Calculations on Hg3Zn3S4Se2 [P3m1] with TASK yield a CBM effective mass of 0.14 m0.
Calculations on InAlSc2YN5 [Cm] with MVS yield a CBM effective mass of 0.43 m0.
Calculations on CaGe2Te3 [Immm] with DFT (PBEsol) (remark: doubtful) yield a CBM effective mass of 0.11 m0.
Calculations on AcCsSeS [P2/m] with DFT (PBEsol) (remark: doubtful) yield a CBM effective mass of 0.51 m0.
With optB86b-vdW, we obtain for GaInI6 [C2] a CBM effective mass of 0.91 m0.
With r²SCAN+D3(BJ), we obtain for Ra2MgCaSe4 [P2/m] (remark: doubtful) a CBM effective mass of 0.43 m0.
With DFT (PBEsol), we obtain for ZrNaAsO5 [C2/c] a CBM effective mass of 0.54 m0.
With r²SCAN+D3(BJ), we obtain for Ba3As2Sb [P-62m] a CBM effective mass of 0.28 m0.
Calculations on CsTlSnF6 [P312] with r2SCAN meta-GGA yield a CBM effective mass of 1.06 m0.
With MS0, we obtain for LuSr2SbO6 [C2/m] a CBM effective mass of 0.39 m0.
With r2SCAN meta-GGA, we obtain for Pt4I3Br5 [P1] a CBM effective mass of 0.90 m0.
With DFT (PBEsol), we obtain for GaZn2AgS4 [I-42m] a CBM effective mass of 0.15 m0.
With DFT (PBEsol), we obtain for Ga6Sr4O12Te [I-43m] a CBM effective mass of 0.37 m0.
Calculations on InGaF4 [C2/c] with DFT (PBEsol) yield a CBM effective mass of 0.53 m0.
Calculations on SrGeP2 [I-42d] with GLLB-SC yield a CBM effective mass of 0.42 m0.
Calculations on Ag2KRbSe2 [P4mm] with DFT (PBEsol) yield a CBM effective mass of 0.11 m0.